Simulation summary

formula, space group, case, method, remark, surface energy σ [J/m²], experiment
rock-salt magnesium selenide, -, "(110) facet, 5.8-Å-thick slab", MACE-MPA-0+D3(BJ) (machine-learned potential), -, 1.0, -
TiN (titanium nitride), -, "(001) facet, 4.2-Å-thick slab", DFT-LDA, -, 1.9, -
WCu, #123, "(110) facet, 11.2-Å-thick slab", GGA-PBEsol, doubtful: it includes the strain energy of another functional's geometry, 2.9, -
pyrite-type palladium diantimonide, -, "(001) facet, 6.6-Å-thick slab", SevenNet-0 (machine-learned potential), -, 0.3, -
ZrGeSb, #129, "(101) facet, 10.4-Å-thick slab", GGA-PBEsol, -, 1.4, -
Al4GeO8, #12, "(001) facet, 7.6-Å-thick slab", r2SCAN meta-GGA, -, 1.6, -
Ti2VC3, #71, "(001) facet, 9.0-Å-thick slab", GGA-PBEsol, -, 3.8, -
Ni2TlS2, #139, "(101) facet, 3.6-Å-thick slab", SevenNet-l3i5 (machine-learned potential), -, 0.3, -
Zn5S2Se2Te, #160, "(11-20) facet, 7.9-Å-thick slab", GGA-PBEsol, -, 0.3, -
Ba2PCl, R-3m, "(11-20) surface, 6.9 Å film", MACE-MPA-0 (machine-learned potential), -, 0.6, -
Al2O3 (alumina), #148, "(11-20) facet, 4.8-Å-thick slab", rigid-ion Morse (force field), -, 2.4, Al2O3 (phase not stated): mean surface energy = 0.905 J/m² (polycrystal)
SrSi2 (strontium disilicide), #166, "(11-20) facet, 3.9-Å-thick slab", PW91, doubtful: it includes the strain energy of another functional's geometry, 0.7, -